DFT results

| formula | method | remark | harmonic free energy of adsorption at 10 Pa (200 °C) [eV] | harmonic free energy of adsorption at 10 Pa (300 °C) [eV] | harmonic free energy of adsorption at 10 Pa (400 °C) [eV] |
|---|---|---|---|---|---|
| CH₃CH₂CHCH₂/Rh(111) | rev-vdW-DF2 | this method missed its lab check on binding energies | -0.11 | 0.16 | 0.43 |